Calculated properties

We ran PBEsol on HSE06 geometries on C on N's site next to a vacancy of N in BN [F-43m] (charge +1, spin 1/2, about Cs symmetry) and found that its net spin on all the B atoms is 0.78 electrons, its net spin on all the C atoms is 0.04 electrons and its net spin on all the N atoms is 0.18 electrons.

We ran PBEsol on HSE06 geometries on the complex formed by yttrium on the hafnium site and nitrogen on the oxygen site (Y_Hf–N_O) in monoclinic hafnium(IV) oxide (-1 charge state, spin-1/2, at the O site with 4 Hf neighbors at an average distance of 2.20 Å, near-C1 symmetry) (remark: this charge is never the stable one) and found that its net spin on all the Hf atoms is 0.00 electrons, its net spin on all the N atoms is 0.71 electrons, its net spin on all the O atoms is 0.26 electrons and its net spin on all the Y atoms is 0.03 electrons.

When a bilayer of SnSSe (S-Sn-Se from the bottom) on HfSe2 in AbC AcB stacking (sites lettered from the bottom, anions in capitals, strained to a common lattice) is calculated with rev-vdW-DF2 (remark: not checked against measurements; rough, as the gap is nearly or fully closed), the electrostatic potential step (vacuum above minus below) is 302.6 mV, the interlayer shear mode of rigid layers is 15.6 cm-1 and the interlayer breathing mode of rigid layers is 29.3 cm-1.

We ran r2SCAN+rVV10 on the band of the O-H stretch of OH bonded to Zr (one mode per cell) at the reacting site after the step Zr-O-H* + Hf(NMe2)4 → Zr-O-Hf(NMe2)3* + HNMe2 (earlier: ZrCl4 binds at O-H and loses Cl as HCl, then H2O replaces the grafted group's Cl with OH, releasing HCl (three times)) on α-cristobalite SiO2(101) with 4.9 single silanols per nm² (1.6 nm² cell) (remark: not checked against measurements; the product may have lower forms) and found that its infrared intensity (per cell, field normal to the surface) is 13 km/mol.

When a wurtzite GaN (0001) slab model (space group P63mc, 6 cation layers, no substrate) (2×2 periodicity, ion pairs adsorbed at 1 per 35 Å², NH2⁻ on the positive side and H⁺ on the negative side) is calculated with r2SCAN+rVV10 (remark: not checked against measurements; without spin, though a triplet is lower in r2SCAN+rVV10; it may have no barrier to the lower form; only metastable), the mean bond length of N bound to 4 cations (at the polarization's positive face) is 1.97 Å, the mean Bader charge of N bound to 4 cations (at the polarization's positive face) is -1.59 e, the mean bond length of NH2 bound to 2 cations (at the polarization's positive face) is 2.09 Å and the mean Bader charge of NH2 bound to 2 cations (at the polarization's positive face) is -0.57 e.

We ran optB88-vdW//rev-vdW-DF2 on N(CH3)2-precovered (3.6 nm⁻²), Al-terminated Al3Ti(110) with adsorbed AlCl3 (supercell area of 1.4 nm²) (remark: the same calculation in rev-vdW-DF2 missed its lab check on clean surfaces) and found that its adsorption energy (negative if bound) is -1.77 eV and its change in adsorption energy from the clean surface (positive if weaker) is 0.28 eV.

We ran LDA on a (101)-oriented TiO2/ZrO2 superlattice in the rutile structure (1 then 3 cation planes per repeat, zero-stress cell, Pc (No. 7), axes as in ideal rutile) (remark: the same calculation in r2SCAN+rVV10 missed its lab check; the cell is polar, so this may be a frozen ferroelectric's response; undoped rutile TiO2 comes out much too soft) and found that its soft-mode frequency along a is 190 cm-1, its soft-mode frequency along b is 89 cm-1, its soft-mode frequency along c is 210 cm-1, its soft-mode share of the ionic permittivity along a is 0.52, its soft-mode share of the ionic permittivity along b is 0.10 and its soft-mode share of the ionic permittivity along c is 0.11.

When the complex formed by tungsten on the hafnium site and silicon on the hafnium site (W_Hf–Si_Hf) in HfZrO4 (hafnium zirconate) [Pc, monoclinic] (polar orthorhombic phase, Hf and Zr in alternate (001) planes, charge -1, spin 3/2, about C1 symmetry, nucleus: O with 1 Zr at 2.09 Å, 1 W at 2.13 Å and 1 Hf at 2.14 Å, 2.13 Å from the atom with the most spin) is calculated with HSE06, the isotropic ¹⁷O hyperfine coupling a is 1.90 MHz, the axial ¹⁷O hyperfine coupling b (A∥ = a + 2b) is 1.70 MHz, the net spin on the atom (in its Voronoi cell) is 0.099 electrons, the net s spin on the atom (in its PAW sphere) is -0.001 electrons and the net p spin on the atom (in its PAW sphere) is 0.019 electrons.

We ran PBEsol on an iron interstitial defect (Fe_i) in alpha-quartz germanium(IV) oxide (most stable configuration on the diffusion path) (remark: not checked against measurements) and found that its relaxation volume (charge +3, Fermi level at the valence band top) is -5.3 Å³ and its relaxation volume (charge +3, Fermi level at the conduction band bottom) is 9.6 Å³.

When an added Al atom (bonded to 5 O at 1.77 to 2.02 Å; 1.5 Å into the orthorhombic Hf0.5Zr0.5O2 from the interface) at an O vacancy with 2 Al in place of Hf and Zr beside it (charge +2; 1.2 Å into the orthorhombic Hf0.5Zr0.5O2 from the interface) in a stack of o-Hf0.5Zr0.5O2(100) on a-SiO2 is calculated with HSE06 (remark: one small model of the interface; the alloy is an ordered stand-in), the intrinsic-atomic-orbital (IAO) charge of Al (ground state) is 1.25 e.

We ran rev-vdW-DF2//r2SCAN+rVV10 on the reaction AsH3(g) + Cl* → AsH2* + HCl(g) (exchange with a surface group; the molecule's H atom bonds to the surface group's Cl atom, and the rest of the molecule stays on the surface) at a surface In atom on otherwise clean InSb(110) (a neighbouring Sb bears H, 1.80 nm² cell) (remark: not checked against measurements; a higher saddle may lie on the way; the barrier may be largely the molecule's release from another site) and found that its activation barrier (from the adsorbed state) is 1.72 eV, its transition-state energy (relative to the separated reactants) is 1.19 eV and its reverse barrier (from the adsorbed products) is 0.86 eV.

We ran optB88-vdW//rev-vdW-DF2 on the reaction Rh(CH2CHCH2)(CO)2* → Rh(CO)2* + CH2CHCH2* on the Al/Rh termination of RhAl(110) precovered by CH3CH(CH2)CH3 at 2.0 per nm² (supercell area of 1.01 nm²) (remark: the same calculation in rev-vdW-DF2 missed its lab check on clean surfaces' barriers; the layer rearranges into a higher form than its reference, and a lower one may exist) and found that its activation barrier from the adsorbed reactant is 0.52 eV, its energy of the transition state relative to the gas-phase reactant is -2.58 eV and its energy of the transition state less that on the clean surface, both relative to the gas is -0.20 eV.